## tetragonal SrCo₂C₂ (I4/mmm), nickel dopant on a cobalt site, 1 in 10
DFT (PBEsol) results
electronic density of states near the Fermi level (within about 0.4 eV): 0.315 states/eV per atom

## Li9Mg2CoO3 (P-3m1)
AM05+U results
calculated band gap: 0.0 eV

## monoclinic YAu₄ (C2/m), cadmium dopant on a gold site, 1 in 24
optB88-vdW results
electronic density of states near the Fermi level (within about 0.4 eV): 0.259 states/eV per atom

## NaHgPO4 (Cmcm), As substituting for P, 1 in 4
vdW-DF3-opt1 results
ΔE_sub: 4.3 eV

## (010) orthorhombic In₅PAsSb₃ surface (Imm2), 6.7 Å film
HSE06 hybrid DFT results
calculated band gap: 0.6 eV

## monoclinic Mo₂VSe₆ (Cm), 2D sheet, 2 layers
rVV10 results
electronic density of states near the Fermi level (within about 0.2 eV): 0.317 states/eV per atom
spin polarisation near the Fermi level: -22.50 %
maximum site-projected spin moment: 0.588 μ_B

## tetragonal Hf₂Pt₉Sb (P4/mmm), neutral platinum vacancy (site 1 of 4), 24-atom cell, from the pure elements
DFT-LDA results
remark: doubtful: it includes the strain energy of another functional's geometry
energy of formation: 1.0 eV

## trigonal Rh₂Ga₂Ge (P3̄m1)
DFT-LDA results
calculated band gap: 0.0 eV

## Zr₆CuAs₂, (101̄0)-oriented film, about 13 Å thick (on the ordered crystal's own axes)
optPBE-vdW results
electronic density of states near the Fermi level (within about 0.2 eV): 1.029 states/eV per atom

## CaIn2Ge2 (P-3m1), La substituting for Ca, 1 in 6
r2SCAN meta-GGA results
electronic density of states near the Fermi level (within about 0.4 eV): 0.194 states/eV per atom

## cubic Ti₂WAl (Fm3̄m), neutral tungsten antisite on the aluminum site, 32-atom cell, from the pure elements
r2SCAN+SOC results
energy of formation: 1.6 eV

## monoclinic Hf₃C₂ (C2/m)
r2SCAN meta-GGA results
electronic density of states near the Fermi level (within about 0.4 eV): 0.439 states/eV per atom

## trigonal HfTa₂NbN₄ (P3m1)
DFT-LDA results
calculated band gap: 0.0 eV

## rhombohedral Sc₂SbTe (R3m), neutral scandium antisite on the tellurium site, 28-atom cell
TASK results
electronic density of states near the Fermi level (within about 0.4 eV): 0.715 states/eV per atom

## (110) tetragonal Ta₄WRu surface (P4/mmm), 9.0 Å film
HSE06 hybrid DFT results
calculated band gap: 0.0 eV

## orthorhombic ordered Ba₁.₅Sr₀.₅Au₃ (Amm2)
PET-OMAD-S (machine-learned potential) results
cell volume per atom: 29 A^3/atom

## (101̄1) rhombohedral Fe₄Ni surface (R3̄m), 6.3 Å film
BEEF-vdW results
remark: doubtful: it includes the strain energy of another functional's geometry
specific surface energy: 2.3 J/m2

## tetragonal Mg₂CuGaSe₄ (I4̄2m), chlorine dopant on a selenium site, 1 in 20
r2SCAN+D4 results
calculated largest eigenvalue gap in the neighborhood of the Fermi level: 0.657 eV
calculated energy gap between occupied and unoccupied states: 0.350 eV

## Ti3VSi2Ge2 (Pmmm), neutral V-on-Ti antisite (site 2 of 3), 32-atom cell
DFT (PBEsol) results
electronic density of states near the Fermi level (within about 0.4 eV): 0.681 states/eV per atom

## triclinic In₄GaBAs₆ (P1), neutral gallium antisite on the indium site (site 1 of 4), 36-atom cell, from the pure elements
r2SCAN+D4 results
remark: doubtful: it includes the strain energy of another functional's geometry
energy of formation: -0.3 eV

## ScNi4Au (F-43m)
r2SCAN meta-GGA results
length of lattice vector a: 6.755 Å
experiment: a = 6.828 Å (MgSnCu4 type, X-ray powder diffraction)

## ordered Zr₀.₅Ti₀.₅S₂, hafnium dopant on a zirconium site in a sheet, 1 in 6
HSE12s results
valence band maximum below the vacuum level: 6.9 eV

## hexagonal ScNi₂Si (P6₃/mmc), neutral nickel antisite on the silicon site, 32-atom cell
DFT (PBEsol) results
electronic density of states near the Fermi level (within about 0.4 eV): 0.595 states/eV per atom

## hexagonal YCuSi (P6₃/mmc), zinc dopant on a silicon site, 1 in 8
optPBE-vdW results
remark: doubtful: it includes the strain energy of another functional's geometry
ΔE_sub: 1.2 eV

## monoclinic HgZn₃S₃Te (Cm)
Stillinger-Weber (force field) results
cell volume per atom: 23 A^3/atom

## (010) orthorhombic Ti₂CoNiSi₂ surface (Pmc2₁), 20.7 Å film
r2SCAN+rVV10 results
electronic density of states near the Fermi level (within about 0.2 eV): 0.739 states/eV per atom

## monoclinic Ti₆PtNiSi₈ (Pm), neutral platinum antisite on the silicon site (site 4 of 8), 32-atom cell
r2SCAN meta-GGA results
electronic density of states near the Fermi level (within about 0.4 eV): 0.590 states/eV per atom

## tetragonal ordered In₀.₂₅Al₀.₇₅As (P4̄m2)
r2SCAN meta-GGA results
calculated largest eigenvalue gap in the neighborhood of the Fermi level: 1.487 eV
calculated energy gap between occupied and unoccupied states: 1.487 eV

## (001) orthorhombic CoGeTe surface (Pbca), 11.0 Å film
HISS+SOC results
E_vac − E_CBM: 4.4 eV

## tetragonal Ca₂Ir₂GaGe (P4mm)
DFT (PBEsol) results
cell volume per atom: 20 A^3/atom

## wurtz-stannite Ag₂CdSiS₄, bismuth dopant on a cadmium site, 1 in 4
HSE06 hybrid DFT results
length of lattice vector a: 7.822 Å
b-axis length: 7.019 Å
lattice constant c: 6.679 Å
average of the 4 shortest interatomic distances from the doping site: 2.847 Å
relative change in mean atomic volume: 1.785 %

## (110) monoclinic SrMnZrN₃ surface (P2₁/m), 9.0 Å film
HSE06 hybrid DFT results
maximum site-projected spin moment: 2.488 μ_B